First-principles data

Within rev-vdW-DF2, the dissociation of adsorbed cyclo[CH2CHCHCHCHCH] into adsorbed C6H6 and H on the Mo(321) surface (remark: not checked against measurements) is found to have a reaction energy relative to isolated adsorbed species, without coadsorbate interactions of -0.72 eV.

Within optB88-vdW//rev-vdW-DF2, the bond scission of adsorbed CH3CCHC(CH3)O that gives CH3CCH* and CH3CO* on the Si-terminated (111) surface of CoSi2 (remark: not checked against measurements) is found to have a reaction energy relative to isolated adsorbed species, without coadsorbate interactions of -0.14 eV.

the gas-phase dissociation GeH3(tBu) → GeH3 + tBu was studied in ωB97M-V//ωB97X-D3(BJ) (remark: not checked against measurements), where its bond dissociation energy D_0 equals 2.93 eV.

A Ga atom (with a share of the trapped electrons; neighbours O at 2.01, 2.04, 2.05 and 2.13 Å; nearest metal Zn at 2.69 Å; 1.56 Å from the defect) at an O vacancy (charge 0; the missing O was bonded to 2 Ga and 1 Zn; nearest metals Zn at 1.5 Å, Ga at 1.6 Å, Ga at 2.3 Å, Ga at 2.5 Å and Ga at 3.4 Å) in amorphous In-Ga-Zn oxide (In:Ga:Zn = 2:1:1) was studied in DFT-r2SCAN (remark: a learned potential made the glass), where its defect-induced increase in the s-electron population of the atom's sphere equals 0.12.

The reaction Te (adatom) + Ge (top layer) → Te (top layer) + Ge (adatom) (an adatom's exchange into the top layer) on otherwise bare Si(001)-2×1 surface with a full top layer of Ge atoms (2.36 nm² supercell) was studied in RPBE//r2SCAN+rVV10 (remark: not checked against measurements), where its reaction energy equals -0.29 eV.

Within HSE06 (partly with r2SCAN force constants) + T-matrix and Boltzmann transport, B-site C (CB) in cubic boron monoarsenide (1 × 10²⁰ cm⁻³ neutral defects, each with 1 unpaired spin) (remark: the same calculation in r2SCAN missed its lab check; leaves out scattering by the defect's spin or reorientation; rough, as its electronic state depends on the k-points; the force constants are rough) is found to have an average phonon-defect scattering rate at 1.5 THz of 0.12 ns⁻¹, an average phonon-defect scattering rate at 2 THz of 0.41 ns⁻¹, an average phonon-defect scattering rate at 3 THz of 2.7 ns⁻¹, an average phonon-defect scattering rate at 4 THz of 14 ns⁻¹, an average phonon-defect scattering rate at 6 THz of 33 ns⁻¹ and an average phonon-defect scattering rate at 8 THz of 32 ns⁻¹.

the reaction Ti(N(CH3)2)2(Cp)* → Ti(N(CH3)2)(Cp)* + N(CH3)2* on Al-terminated Al3Ti(110) was studied in RPBE//rev-vdW-DF2, where its E_a from the adsorbed reactant equals 0.41 eV.

Within r2SCAN+rVV10 on r2SCAN geometries, an extra Ir atom in hydrogenated amorphous silicon carbonitride (SiCN:H) with 39% H (charge +3, Fermi level at mid-gap, mean over cells' lowest sites) (remark: not checked against measurements; the glass is a bond-switching model; the glass settled further in some cells) is found to have an incorporation energy with respect to bulk Ir of 7.15 eV and an E_sol vs. isolated Ir atom of -0.43 eV.